Crystal, System, Method, Remark, "Standard Gibbs energy change (ΔG°, 25 °C) [kJ/mol]"
"the aqueous conversion of [CuI(H2O)3] (distorted tetrahedral, singlet) to [CuI(H2O)] (linear, singlet)", balanced by liquid water, ωB97M-V/SMD//B3LYP-D4 with no outer waters, not checked against measurements, -9.9
"aqueous conversion of [Ni(HO2)2(H2O)4] (octahedral, triplet, ligand bound by 2 O, protonated at O ×2) to [Ni(HO2)2(H2O)3] (square pyramidal, triplet, ligand bound by 2 O, protonated at O ×2)", "balanced by liquid water; ligand, in any protonation state: peroxide", LC-ωPBE-D3(BJ)/SMD//B3LYP-D4 with no outer waters, not checked against measurements, 3.1
"aqueous conversion of [Mn(C2H7NO)(H2O)4]²⁺ (octahedral, sextet, ligand bound by 1 alcohol OH and 1 amine N, protonated at coordinated alcohol O) to [Mn(C2H7NO)(H2O)3]²⁺ (trigonal bipyramidal, sextet, ligand bound by 1 alcohol OH and 1 amine N, protonated at coordinated alcohol O)", "balanced by liquid water; ligand, in any protonation state: ethanolamine", PBE0-D3(BJ)/SMD//B3LYP-D4 with no outer waters, not checked against measurements, 11.6
"the aqueous conversion of [Zr(NO2)(OH)3(H2O)2] (distorted octahedral, singlet, ligand bound by 1 O) to [Zr(NO2)(OH)3(H2O)] (octahedral, singlet, ligand bound by 2 O)", "balanced by liquid water; ligand, in any protonation state: nitrite", LC-ωPBE-D3(BJ)/SMD//B3LYP-D4 with no outer waters, not checked against measurements, -3.7
"aqueous conversion of [Mn(C6H5O7)(H2O)4]⁻ (octahedral, sextet, ligand bound by 2 carboxyl O, protonated at alcohol O) to [Mn(C6H5O7)(H2O)2]⁻ (trigonal bipyramidal, sextet, ligand bound by 1 alcohol OH and 2 carboxyl O, protonated at coordinated alcohol O)", "balanced by liquid water; ligand, in any protonation state: citrate", LC-ωPBE-D3(BJ)/SMD//B3LYP-D4 with no outer waters, not checked against measurements, -18.4
"the aqueous conversion of [Bi(C2H6O7P2)(H2O)6]⁺ (dodecahedral, singlet, ligand bound by 2 phosphoryl O, protonated at alcohol O and phosphoryl O ×2) to [Bi(C2H6O7P2)(H2O)4]⁺ (octahedral, singlet, ligand bound by 2 phosphoryl O, protonated at alcohol O and phosphoryl O ×2)", "balanced by liquid water; ligand, in any protonation state: 1-hydroxyethane-1,1-diphosphonate", LC-ωPBE-D3(BJ)/SMD//B3LYP-D4 with no outer waters, not checked against measurements, -8.2
"the aqueous conversion of [Ga(CH3N5)(OH)2(H2O)3]⁺ (octahedral, singlet, ligand bound by 1 ring N, protonated at ring N) to [Ga(CH2N5)(OH)(H2O)4]⁺ (octahedral, singlet, ligand bound by 1 ring N)", "balanced by liquid water; ligand, in any protonation state: 5-aminotetrazolate", LC-ωPBE-D3(BJ)/SMD//B3LYP-D4 with no outer waters, not checked against measurements, 6.2
"aqueous conversion of [In(C7H5O2)(H2O)5]²⁺ (octahedral, singlet, ligand bound by 1 carboxyl O) to [In(C7H5O2)(H2O)4]²⁺ (octahedral, singlet, ligand bound by 2 carboxyl O)", "balanced by liquid water; ligand, in any protonation state: benzoate", PBE0-D3(BJ)/SMD//B3LYP-D4 with no outer waters, not checked against measurements, 14.8
"the aqueous conversion of [Cd(NH2OH)(H2O)5]²⁺ (octahedral, singlet, ligand bound by 1 amine N, protonated at O on N) to [Cd(NH2OH)(H2O)6]²⁺ (pentagonal bipyramidal, singlet, ligand bound by 1 amine N, protonated at O on N)", "balanced by liquid water; ligand, in any protonation state: hydroxylamine", r2SCAN-D4/SMD//B3LYP-D4 with no outer waters, not checked against measurements, 7.8
"aqueous conversion of [Mn(HO2)(H2O)5]⁺ (octahedral, sextet, ligand bound by 1 O, protonated at O) to [Mn(H2O2)(OH)(H2O)3]⁺ (trigonal bipyramidal, sextet, ligand bound by 1 OH, protonated at O and coordinated O)", "balanced by liquid water; ligand, in any protonation state: peroxide", LC-ωPBE-D3(BJ)/SMD//B3LYP-D4 with no outer waters, not checked against measurements, 9.3
"aqueous conversion of [Co(NH3)2(OH)(H2O)3]⁺ (octahedral, quartet) to [Co(NH3)2(OH)(H2O)2]⁺ (trigonal bipyramidal, quartet)", liquid water as the balancing species, r2SCAN-D4/SMD//B3LYP-D4 with no outer waters, not checked against measurements, -8.3
"aqueous conversion of [CoCl(H2O)5]⁺ (octahedral, quartet) to [CoCl(H2O)4]⁺ (trigonal bipyramidal, quartet)", liquid water as the balancing species, LC-ωPBE-D3(BJ)/SMD//B3LYP-D4 with no outer waters, not checked against measurements, 7.3
"the aqueous conversion of [Co(NO3)(OH)(H2O)4] (octahedral, quartet, ligand bound by 1 O) to [Co(NO3)(OH)(H2O)3] (octahedral, quartet, ligand bound by 2 O)", "balanced by liquid water; ligand, in any protonation state: nitrate", ωB97M-V/SMD//B3LYP-D4 with 12 explicit outer waters and a learned potential's vibrations, not checked against measurements; unsure by about 10 kJ/mol, 14.0
"aqueous conversion of [PbCl(H2O)3]⁺ (distorted seesaw, singlet) to [PbCl(H2O)4]⁺ (square pyramidal, singlet)", liquid water as the balancing species, LC-ωPBE-D3(BJ)/SMD//B3LYP-D4 with no outer waters, not checked against measurements, 8.0
"aqueous conversion of [TiO(C3H2O4)(OH)2]²⁻ (distorted square pyramidal, singlet, ligand bound by 2 carboxyl O) to [TiO(C3H2O4)(OH)2(H2O)]²⁻ (octahedral, singlet, ligand bound by 2 carboxyl O)", "balanced by liquid water; ligand, in any protonation state: malonate", r2SCAN-D4/SMD//B3LYP-D4 with no outer waters, not checked against measurements, 14.4
"aqueous conversion of [FeCl(OH)(H2O)4]⁺ (octahedral, sextet) to [FeCl(OH)(H2O)3]⁺ (trigonal bipyramidal, sextet)", liquid water as the balancing species, ωB97M-V/SMD//B3LYP-D4 with no outer waters, not checked against measurements, 13.7
"aqueous conversion of [Zn(C5H7O2)(H2O)4]⁺ (octahedral, singlet, ligand bound by 2 carbonyl O) to [Zn(C5H7O2)(H2O)3]⁺ (trigonal bipyramidal, singlet, ligand bound by 2 carbonyl O)", "balanced by liquid water; ligand, in any protonation state: acetylacetonate", ωB97M-V/SMD//B3LYP-D4 with no outer waters, not checked against measurements, 5.1
"the aqueous conversion of [In(C6H4O2)(OH)(H2O)3] (octahedral, singlet, ligand bound by 2 phenolic O) to [In(C6H4O2)(OH)(H2O)4] (capped trigonal prismatic, singlet, ligand bound by 2 phenolic O)", "balanced by liquid water; ligand, in any protonation state: catecholate", ωB97M-V/SMD//B3LYP-D4 with 12 explicit outer waters and a learned potential's vibrations, not checked against measurements; unsure by about 10 kJ/mol, 22.0
"aqueous conversion of [CoF2(OH)(H2O)3] (octahedral, singlet) to [CoF2(OH)(H2O)3] (octahedral, quintet)", -, r2SCAN-D4/SMD//B3LYP-D4 with no outer waters, "not checked against measurements; a closed shell was kept, though an open one is lower", -13.8
"the aqueous conversion of [Zr(NO3)(OH)(H2O)5]²⁺ (dodecahedral, singlet, ligand bound by 2 O) to [Zr(NO3)(OH)(H2O)6]²⁺ (dodecahedral, singlet, ligand bound by 1 O)", "balanced by liquid water; ligand, in any protonation state: nitrate", LC-ωPBE-D3(BJ)/SMD//B3LYP-D4 with no outer waters, not checked against measurements, 17.6
"aqueous conversion of [B(C2H3O2)(OH)2] (trigonal planar, singlet, ligand bound by 1 carboxyl O) to [B(C2H3O2)(OH)2(H2O)] (tetrahedral, singlet, ligand bound by 1 carboxyl O)", "balanced by liquid water; ligand, in any protonation state: acetate", PBE0-D3(BJ)/SMD//B3LYP-D4 with no outer waters, not checked against measurements, 26.7
"the aqueous conversion of [Ni(CH3S)(H2O)5]⁺ (octahedral, triplet, ligand bound by 1 thiol S) to [Ni(CH3S)(H2O)4]⁺ (trigonal bipyramidal, triplet, ligand bound by 1 thiol S)", "balanced by liquid water; ligand, in any protonation state: methanethiolate", ωB97M-V/SMD//B3LYP-D4 with no outer waters, not checked against measurements, 12.0
"aqueous conversion of [Al(C2HO4)(H2O)4]²⁺ (octahedral, singlet, ligand bound by 2 carboxyl O, protonated at carboxyl O) to [Al(C2HO4)(H2O)5]²⁺ (octahedral, singlet, ligand bound by 1 carboxyl O, protonated at carboxyl O)", "balanced by liquid water; ligand, in any protonation state: oxalate", r2SCAN-D4/SMD//B3LYP-D4 with no outer waters, not checked against measurements, -5.3
"aqueous conversion of [Sc(H2PO4)(H2O)5]²⁺ (octahedral, singlet, ligand bound by 1 phosphoryl O, protonated at phosphoryl O ×2) to [Sc(H2PO4)(H2O)6]²⁺ (capped trigonal prismatic, singlet, ligand bound by 1 phosphoryl O, protonated at phosphoryl O ×2)", "balanced by liquid water; ligand, in any protonation state: phosphate", ωB97M-V/SMD//B3LYP-D4 with no outer waters, not checked against measurements, 9.0
"aqueous conversion of [Hf(OH)2(H2O)6]²⁺ (dodecahedral, singlet) to [Hf(OH)2(H2O)5]²⁺ (pentagonal bipyramidal, singlet)", liquid water as the balancing species, LC-ωPBE-D3(BJ)/SMD//B3LYP-D4 with no outer waters, not checked against measurements, -16.7
"aqueous conversion of [In(NH2OH)(OH)(H2O)4]²⁺ (octahedral, singlet, ligand bound by 1 O on N, protonated at amine N) to [In(NH2OH)(OH)(H2O)5]²⁺ (pentagonal bipyramidal, singlet, ligand bound by 1 amine N, protonated at O on N)", "balanced by liquid water; ligand, in any protonation state: hydroxylamine", PBE0-D3(BJ)/SMD//B3LYP-D4 with no outer waters, not checked against measurements, 29.4
"the aqueous conversion of [Ti(C6H6NO6)(OH)(H2O)] (distorted octahedral, singlet, ligand bound by 1 amine N and 3 carboxyl O) to [Ti(C6H6NO6)(OH)(H2O)2] (pentagonal bipyramidal, singlet, ligand bound by 1 amine N and 3 carboxyl O)", "balanced by liquid water; ligand, in any protonation state: nitrilotriacetate", PBE0-D3(BJ)/SMD//B3LYP-D4 with no outer waters, not checked against measurements, 25.4
"the aqueous conversion of [Co(NH2OH)(H2O)5]²⁺ (octahedral, quartet, ligand bound by 1 O on N, protonated at amine N) to [Co(NH2OH)(H2O)5]²⁺ (octahedral, quartet, ligand bound by 1 amine N, protonated at O on N)", "ligand, in any protonation state: hydroxylamine", LC-ωPBE-D3(BJ)/SMD//B3LYP-D4 with no outer waters, not checked against measurements, -6.2
"aqueous conversion of [Ge(C3H4O3)(OH)2(H2O)] (trigonal bipyramidal, singlet, ligand bound by 1 alcohol O and 1 carboxyl O) to [Ge(C3H4O3)(OH)2] (tetrahedral, singlet, ligand bound by 1 alcohol O and 1 carboxyl O)", "balanced by liquid water; ligand, in any protonation state: L-lactate", ωB97M-V/SMD//B3LYP-D4 with no outer waters, not checked against measurements, 10.4
"aqueous conversion of [Hg(NO3)(H2O)5]⁺ (octahedral, singlet, ligand bound by 1 O) to [Hg(NO3)(H2O)3]⁺ (trigonal bipyramidal, singlet, ligand bound by 2 O)", "balanced by liquid water; ligand, in any protonation state: nitrate", r2SCAN-D4/SMD//B3LYP-D4 with no outer waters, not checked against measurements, 5.5
"aqueous conversion of [In(C3H11N2)(OH)(H2O)4]³⁺ (octahedral, singlet, ligand bound by 1 amine N, protonated at amine N) to [In(C3H10N2)(H2O)4]³⁺ (octahedral, singlet, ligand bound by 2 amine N)", "balanced by liquid water; ligand, in any protonation state: 1,3-diaminopropane", ωB97M-V/SMD//B3LYP-D4 with 12 explicit outer waters and a learned potential's vibrations, not checked against measurements; unsure by about 10 kJ/mol, 6.0
"aqueous conversion of [YF2(OH)(H2O)4] (capped octahedral, singlet) to [YF2(OH)(H2O)2] (trigonal bipyramidal, singlet)", liquid water as the balancing species, r2SCAN-D4/SMD//B3LYP-D4 with no outer waters, not checked against measurements, 11.7